Crystal; Symmetry; System; lab value; Theory; Remark; Result
In4CuPd; I422; -; -; DFT-LDA; -; density of states within about 0.4 eV of the Fermi level 0.412 states/eV per atom
WTaSSe3; P3m1; chlorine at the sulfur position, on 1 of 4 sublattice sites; -; r²SCAN; doubtful: it includes the strain energy of another functional's geometry; substitution energy -0.62 eV
InGaNAs; R3m; neutral Ga-on-In antisite, 28-atom cell; -; RPBE; -; density of states within about 0.4 eV of the Fermi level 0.093 states/eV per atom
TaNbAsP; Imm2; (100) surface, 5.0 Å film; -; GGA-PBE; -; work function 4.65 eV
Pb5S3Te2; R-3m; -; -; GGA-PBE; doubtful: it includes the strain energy of another functional's geometry; energy of formation -0.47 eV per atom
Heusler Co2MnGa; Fm-3m; neutral Co vacancy, 32-atom cell, from the pure elements; -; GGA-PBEsol; -; defect formation energy 1.23 eV
TiSiO4; P2; neutral titanium vacancy (site 2 of 3), 36-atom cell, μi = μi(pure element); -; AM05; -; defect formation energy 14.77 eV
CuAu-ordered GaAlN2; -; germanium at the nitrogen position, on 1 of 16 sublattice sites; -; DFT-LDA; -; substitution energy 7.17 eV
WTaSe4; P-6m2; neutral selenium vacancy (next to 3 Ta), 24-atom cell, μi = μi(pure element); -; optB88-vdW; doubtful: it includes the strain energy of another functional's geometry; defect formation energy 2.51 eV
Al4RhRu3; Im-3m; neutral aluminum vacancy, 32-atom cell, μi = μi(pure element); -; r²SCAN; doubtful; defect formation energy 4.58 eV
Cu; Fm-3m; (0 0 1) slab, 10.9 Å slab; work function = 4.59 eV (fcc, single crystal, (001) face); rVV10; -; work function 4.82 eV
NiSi; Pmmn; (0 0 1) slab, 4.7 Å slab; NiSi (Pnma): work function = 4.84 eV (approximate value); r²SCAN; -; work function 4.47 eV
CoTi; Pm-3m; (1 1 0) slab, 12.5 Å slab; -; GGA-PBEsol; -; net moment 0.18 μB per atom
FePd; R-3m; (11-20) surface, 5.4 Å film; -; r²SCAN; -; net moment 1.72 μB per atom
NiPdSi; P-62m; (10-10) slab, 5.3 Å slab; -; GGA-PBE; -; work function 4.67 eV
In3Ga2Te3Se2; C2/m; -; -; GGA-PBE; -; density of states within about 0.4 eV of the Fermi level 0.419 states/eV per atom
NbAlMg2O6; R3; neutral aluminum vacancy, cell size N_atoms = 40; -; RPBE; -; "net spin moment of the cell 3 μB; largest spin moment on one atom 0.352 μB"
zinc-blende InAs; F-43m; neutral Li interstitial, 32-atom cell; -; GGA-PBEsol; -; largest shift of a host atom 0.059 Å
TiZrHfN3; Imm2; (0 1 0) slab, 6.7 Å slab; -; r²SCAN; -; "mean distance to the nearest neighbour 2.156 Å; distance between the film's outermost nuclei 4.633 Å; shortest distance between two atoms 2.033 Å"
Mn2SrO4; C2/c; iron at the manganese position (site 1 of 2), on 1 of 8 sublattice sites; -; GGA-PBE; -; "lattice constant a 8.377 Å; lattice constant b 9.825 Å; lattice constant c 6.002 Å; mean distance from the doped site to its 4 nearest neighbours 1.844 Å; change in volume per atom -0.124 %"
Al2CaGe2; P-3m1; -; -; revPBE+D3(BJ); doubtful: it includes the strain energy of another functional's geometry; energy of formation -0.39 eV per atom
Cd3Hg3Se2STe3; Cm; -; -; PET-OMat-S (machine-learned potential); -; bulk modulus 39 GPa
VTiO4; Cmmm; (1 0 0) slab, 12.9 Å slab; -; GGA-PBEsol; -; surface energy 0.42 J/m²
Pb4S3Se; R-3m; gold at the lead position (next to 6 S), with 25% gold; -; GGA-PBEsol; -; "lattice constant a 4.197 Å; lattice constant c 38.41 Å; mean distance from the doped site to its 6 nearest neighbours 2.750 Å; change in volume per atom -8.097 %"